Calculations on an O atom (bonded to 1 In, 2 Ga and 1 Zn; 3.80 Å from the defect) at an O vacancy holding one H (charge +1; as H on metal; the missing O was bonded to 1 In, 1 Ga and 1 Zn; nearest metals In at 1.9 Å, Ga at 2.3 Å, Zn at 2.4 Å, In at 2.8 Å and In at 3.4 Å) in InGaZnO4 in the amorphous phase with HSE06 on r2SCAN geometries (remark: such values missed their lab check; a learned potential made the glass) yield a ¹⁷O QCC (C_Q) of -2.50 MHz.